an In dangling bond (backed by two P and one O) with Si in place of the In near the interface of Al2O3 on In-terminated InP(001), 0.4 Å into the InP from interface 1, the upper cation-terminated (001) face of InP against Al2O3; HSE (remark: one site in one model; includes a wider rearrangement of the stack; the defect moves or rebonds away from this site; a hybrid's energy for a metal is a doubtful reference; not checked against measurements); passivation reaction energy (negative if exothermic) exchanging atoms with Si and tetragonal In (Fermi level at mid-gap of InP): 0.58 eV